Simulation summary

formula & case & method & remark & result \\
\hline
clean Cu(111) surface & reaction Si(OH)(OtBu)3 → C12H27O4Si* + H* (by C-H scission; Si(OH)(OtBu)3 = tris(tert-butoxy)(hydroxy)silane), 1.48 nm² supercell, gas pressure 10 Pa & transition-state theory on rev-vdW-DF2//r2SCAN+rVV10 & this method missed its lab check on sticking probabilities; assumes that the H is carried off; with estimated vibrations & log10 of the net rate per site in s⁻¹ at 150 °C, ignoring competing reactions -7.2; log10 of the net rate per site in s⁻¹ at 250 °C, ignoring competing reactions -6.1; log10 of the net rate per site in s⁻¹ at 350 °C, ignoring competing reactions -5.4; log10 of the net rate per site in s⁻¹ at 450 °C, ignoring competing reactions -4.8 \\
clean W(110) surface & reaction AlMe2(OiPr) → AlMe(OiPr)* + Me* (AlMe2(OiPr) = isopropoxodimethylaluminium) at a full inhibitor layer of butanethiol (bound by BuSH → C4H9S* + ½ H2; 6.1 per nm²), simulation cell cross-section 1.48 nm² & rev-vdW-DF2//r2SCAN+rVV10 & not checked against measurements; a higher saddle may lie on the way; from a constrained structure, not a true saddle; the inhibitors move aside, over an unknown barrier & TS energy relative to separated reactants 3.15 eV; activation energy E$_{a}$ referenced to the adsorbed state 3.48 eV; E$_{TS}$(inhibited) − E$_{TS}$(uninhibited), each at its best site 5.71 eV \\